{"formula": "2×1 reconstructed Si0.5Ge0.5(100) surface, each dimer atom bearing one H, with Cl substituted for H at a density of 4.9 per square nanometre", "case": "recoil ejection of SiCl from the surface, single trajectory, recoil energy 7.965 eV, whole SiCl group kicked along the outward surface normal, 3 Si–Ge bonds to the surface, group's Si atom 2.03 Å below the topmost atom, 1.22 nm² cell, 0 K", "xc": "r²SCAN molecular dynamics", "rise of the SiCl (at 12.22 fs) [Å]": 0.59, "rise of the SiCl (at 23.82 fs) [Å]": 1.08, "rise of the SiCl (at 36.7 fs) [Å]": 1.53, "rise of the SiCl (at 54.3 fs) [Å]": 2.04, "rise of the SiCl (at 74.1 fs) [Å]": 2.55, "rise of the SiCl (at 96.1 fs) [Å]": 3.04}
{"formula": "amorphous MgAl2O4 network", "case": "reaction Mg-O + HF → Mg-F + H-O of one molecule with one Mg-O bond, for one 1.96 Å bond chosen for a low-energy transition state, attacked Mg bonded to 5 O, leaving O bonded to 2 Al and 1 Mg at 109° and 133° to that bond", "xc": "PBE0-D3(BJ) on r²SCAN+rVV10 geometries", "remark": "barely checked against measurements; a learned potential made the glass; other bonds change too; probably about 0.2 eV too low, to judge by coupled cluster on molecules; the search is unsure in glasses with a metal; includes the molecule's move from another atom, where it may react more easily; the attacked bond doesn't fully break", "activation barrier (from the molecule's lowest state beside the bond) [eV]": 0.28}
{"formula": "m-hafnium(IV) oxide", "case": "chromium dopant on a hafnium site, -1 charge state with 3 unpaired e⁻", "xc": "r2SCAN", "displacement of Cr from the lattice site [Å]": 0.25}
{"formula": "isolated Bi(ads) at step B (triangular microfacet) of Ag(111)", "xc": "transition-state theory on r²SCAN+rVV10", "remark": "this method missed its lab check on barriers; only a scale, as the barrier is under 3 kT", "rate per path of hopping on the terrace (25 °C) [s⁻¹]": 3.9e+11, "rate per path of hopping on the terrace (100 °C) [s⁻¹]": 4.9e+11, "rate per path of hopping on the terrace (250 °C) [s⁻¹]": 6.3e+11, "rate per path of hopping on the terrace (400 °C) [s⁻¹]": 7.3e+11}
{"formula": "a-In-Ga-O (cation ratio In:Ga = 1:5)", "case": "O atom (bonded to 2 Ga; 3.60 Å from the defect) at an O vacancy (charge 0; the missing O was bonded to 1 In and 2 Ga; nearest metals In at 1.4 Å, Ga at 1.5 Å, Ga at 2.5 Å, In at 3.4 Å and Ga at 3.6 Å)", "xc": "r2SCAN", "remark": "such values missed their lab check; a learned potential made the glass; the sign means little, as η is near 1", "quadrupole coupling C_Q of ¹⁷O [MHz]": -4.57, "field-gradient asymmetry η": 0.98}
{"formula": "SiO2(101) (α-cristobalite, single SiOH: 4.9 nm⁻²)", "case": "C atom (in C3H9O4Si; bonded to 3 H and O) of the adsorbed product of the step O-SiHMe(OEt)* + O3 → O-SiH(OEt)(OOOMe)* (earlier: SiHMe(OEt)2 binds at O-H and loses OEt as EtOH), surface concentration Γ = 0.61 nm⁻²", "xc": "PBEsol ΔSCF on r²SCAN+rVV10 geometries", "remark": "not checked against measurements; the product may have lower forms", "core-level C 1s binding-energy shift (relative to C bonded to 3 H and Si in gaseous SiHMe(OEt)2) [eV]": 1.73}
{"formula": "elemental silicon-I", "case": "substitutional tellurium dopant complexed with a substitutional germanium dopant, charge +1, spin 1/2, about C3v symmetry, nucleus: Si with 4 Si at 2.36 Å, 4.47 Å from the atom with the most spin, mean of 3 alike", "xc": "PBEsol on HSE06 geometries", "remark": "probably depends on the cell's size; sensitive to the k-mesh", "net spin on the atom (in its Voronoi cell) [electrons]": 0.002}
{"formula": "zinc monoxide (ZnO)", "sg": "P63mc", "case": "Cu_Zn at an (a+c)-type threading mixed dislocation, slip vector 1/3⟨11-23⟩, slip plane (1-100), line sense [0001], minimum-energy core found, single defect in a cell 10.4 Å long along the line", "xc": "dielectric-dependent r²SCAN hybrid on r²SCAN geometries", "remark": "the same calculation in r2SCAN missed its lab check in Si; may not be converged with the cell's size", "binding energy to the dislocation (positive if they attract, charge 0) [eV]": 0.81}
{"formula": "IGZO (ZnInGaO4)", "sg": "R3m", "case": "antimony dopant on an indium site, modeled as ordered, q = +2 defects at 1E20/cm³, no phonon scattering by electrons or holes", "xc": "PBEsol (partly with r²SCAN force constants) + T-matrix and Boltzmann transport", "remark": "the same calculation in r2SCAN missed its lab check on dopants that give free carriers; the defect's scattering is probably a little low; the real, disordered material conducts heat much less well", "mean phonon-defect scattering rate from the force-constant change alone (0.5 THz) [ns⁻¹]": 0.015, "mean phonon-defect scattering rate from the force-constant change alone (1 THz) [ns⁻¹]": 0.22, "mean phonon-defect scattering rate from the force-constant change alone (1.5 THz) [ns⁻¹]": 1.0, "mean phonon-defect scattering rate from the force-constant change alone (2 THz) [ns⁻¹]": 3.8}
{"formula": "AlMe2(OiPr) adsorbed on a free monolayer of WS2", "case": "molecularly adsorbed at 0.72 per nm²", "xc": "r²SCAN+rVV10", "remark": "not checked against measurements; counts from the monomer, though the vapour can be largely dimers", "adsorption energy (negative if bound) [eV]": -0.67}
{"formula": "O adatom added to Al/Rh-terminated RhAl(110) precovered with O at 8.9 nm⁻²", "case": "1.01 nm² surface supercell", "xc": "r²SCAN+rVV10//rev-vdW-DF2", "remark": "the same calculation in rev-vdW-DF2 missed its lab check on clean surfaces; the surface itself rearranges; the layer rearranges into a higher form than its reference, and a lower one may exist; may include a further rebuilding of the surface", "formation energy (against H2O(g) and H2(g)) [eV]": -0.30, "change in adsorption energy from the clean surface (positive if weaker) [eV]": 0.29}
{"formula": "amorphous In-Ga-Zn oxide (In:Ga:Zn = 1:3:6)", "case": "O atom (bonded to 1 Ga and 3 Zn; 3.34 Å from the defect) at an O vacancy (charge +2; the missing O was bonded to 1 Ga and 3 Zn; nearest metals Ga at 2.0 Å, Zn at 2.1 Å, Zn at 2.7 Å, Zn at 2.8 Å and Ga at 3.4 Å)", "xc": "r2SCAN", "remark": "not checked against measurements; a learned potential made the glass; without the cell's charged background, about 0.2 eV higher per unit of positive charge; with the core hole its sign may differ", "initial-state O 1s binding-energy shift (relative to its element's mean in the defect-free film) [eV]": 0.64, "initial-state O 1s binding-energy shift (relative to the same atom without the defect) [eV]": -0.04}